Calculated properties

We ran ωB97X-D3(BJ) on a ligand-exchange intermediate for WOF4(g) + AlI3(g) → WOF3I(g) + AlFI2(g) (singlet, with both the old and the new bonds, off the path) and found that its Al-F distance (bond that the reaction forms) is 1.83 Å and its Al-F Mayer bond order (bond that the reaction forms) is 0.57.

When the product complex (PC) for the ligand exchange IrH2F4(g) + AlH3(g) → IrH3F3(g) + AlH2F(g) (doublet) is calculated with ωB97X-D3(BJ), the Al-F distance (bond that the reaction forms) is 1.66 Å and the Al-F Mayer bond order (bond that the reaction forms) is 1.09.

We ran ωB97X-D3(BJ) on a ligand-exchange intermediate for Rh(CH3)3F3(g) + Al(CH3)3(g) → Rh(CH3)4F2(g) + Al(CH3)2F(g) (doublet, whose only reacting bonds are the old Rh-F and the new Al-F) and found that its Al-F distance (bond that the reaction forms) is 1.77 Å and its Al-F Mayer bond order (bond that the reaction forms) is 0.68.

When the ligand redistribution Pt(CH3)2F4(g) + Al(CH3)3(g) → Pt(CH3)3F3(g) + Al(CH3)2F(g) is calculated with ωB97X-D3(BJ), the Al-F distance (new bond in the second product) is 1.67 Å, the Al-F Mayer bond order (new bond in the second product) is 1.06 and the Hirshfeld charge on the Al in the second product is 0.65 e.

We ran ωB97X-V on the product complex of the gas-phase ligand exchange WO(CH3)F3 + Al(CH3)3 → WO(CH3)2F2 + Al(CH3)2F (singlet) and found that its Al-F distance (bond that the reaction forms) is 1.82 Å and its Al-F Mayer bond order (bond that the reaction forms) is 0.61.

We ran ωB97X-D3(BJ) on the initial complex formed between AlF2I and HI in the gas phase before protolytic cleavage to AlFI2 and HF (singlet) and found that its Al-F distance (bond that the reaction breaks) is 1.65 Å, its Al-F Mayer bond order (bond that the reaction breaks) is 1.10, its H-I distance (bond that the reaction breaks) is 1.61 Å, its H-I Mayer bond order (bond that the reaction breaks) is 0.96, its Al-I distance (bond that the reaction forms) is 2.76 Å and its Al-I Mayer bond order (bond that the reaction forms) is 0.44.